Computed values

HgCl$_2$ (R-3m, no. 166) / vdW-DF-C09 / C$_{33}$: 33.22 GPa / C$_{44}$: 8.50 GPa / Poisson's ratio (Voigt–Reuss–Hill average): 0.348
GeSi11 (P3m1), on the lattice of SnSi11 / DFT (PBEsol) / C$_{33}$: 170.1 GPa / C$_{44}$: 53.77 GPa / Poisson's ratio (Voigt–Reuss–Hill average): 0.194 / aggregate compressional wave velocity V$_P$: 7.886 km s⁻¹ / speed of sound (shear waves, polycrystal): 4.858 km s⁻¹ / Debye temperature from elastic constants: 577.9 K
Ga$_2$AlNAs$_2$ (P3m1, no. 156) / DFT (PBEsol) / C$_{33}$: 191.9 GPa / C$_{44}$: 38.89 GPa / Poisson's ratio (Voigt–Reuss–Hill average): 0.309 / Vickers hardness (empirical model): 5.841 GPa / aggregate compressional wave velocity V$_P$: 5.298 km s⁻¹ / speed of sound (shear waves, polycrystal): 2.783 km s⁻¹
La$_2$Rh$_2$Li (P4/mbm, no. 127) / DFT (PBEsol) / C$_{33}$: 112.0 GPa / C$_{44}$: 15.18 GPa / Poisson's ratio (Voigt–Reuss–Hill average): 0.395 / aggregate compressional wave velocity V$_P$: 3.468 km s⁻¹ / speed of sound (shear waves, polycrystal): 1.445 km s⁻¹ / Debye temperature from elastic constants: 173.4 K